With CCSD(T)//PBE0-D3(BJ), we obtain for the gas-phase reaction [AlCl2(OEt)]2 → 2 AlCl2(OEt) (remark: not checked against measurements) a ΔH_298K of dissociation of 299.1 kJ mol⁻¹.